Formula & Symmetry & Case & Method & Result & experiment \\
\hline
Ba2AgSb & Fm-3m & - & revPBE+D3(BJ) & lowest q = 0 optical phonon frequency ν_opt (minus sign if imaginary) 70.62 1/cm & - \\
TiCu & P-6m2 & - & PBEsol & lowest q = 0 optical phonon frequency ν_opt (minus sign if imaginary) 121.5 1/cm & - \\
Ta3Si4C5Ge2 & Cm & - & MACE-MPA-0 (machine-learned potential) & lowest q = 0 optical phonon frequency ν_opt (minus sign if imaginary) 50.26 1/cm & - \\
WSiC2 & P-4m2 & - & PBE & lowest q = 0 optical phonon frequency ν_opt (minus sign if imaginary) 197.1 1/cm & - \\
LuGaO3 & Cm & - & PBE+D4 & lowest q = 0 optical phonon frequency ν_opt (minus sign if imaginary) 66.41 1/cm & - \\
ordered Mg0.5Cd0.5Br2 & - & two-dimensional crystal & PBE & lowest q = 0 optical phonon frequency ν_opt (minus sign if imaginary) 55.64 1/cm & - \\
1T-hafnium diselenide & - & -1.5% biaxial strain in the (0001) plane & LDA & lowest q = 0 optical phonon frequency ν_opt (minus sign if imaginary) 106.0 1/cm & - \\
ferroelectric LN & - & at 3 GPa & SevenNet-0+D3(BJ) (machine-learned potential) & lowest q = 0 optical phonon frequency ν_opt (minus sign if imaginary) 138.7 1/cm & - \\
RuPdZnPb & P4mm & - & PBEsol & lowest q = 0 optical phonon frequency ν_opt (minus sign if imaginary) 86.79 1/cm & - \\
α-quartz SiO2 & P3221 & - & PBE & lowest q = 0 optical phonon frequency ν_opt (minus sign if imaginary) 112.4 1/cm; mean electronic dielectric constant ε_∞ 2.418; polarization-averaged long-wavelength refractive index 1.555; double refraction (n_e − n_o) 0.010 & electronic permittivity = 2.4 (α-quartz), refractive index = 1.544 (quartz, optical frequencies), size of the birefringence = 0.009 (quartz, approximate value) \\
TiSiC2 & P63mc & - & PET-OMat-S (machine-learned potential) & lowest q = 0 optical phonon frequency ν_opt (minus sign if imaginary) 87.37 1/cm & - \\
AlB2N2P & Cm & - & LDA & lowest q = 0 optical phonon frequency ν_opt (minus sign if imaginary) -36.04 1/cm & - \\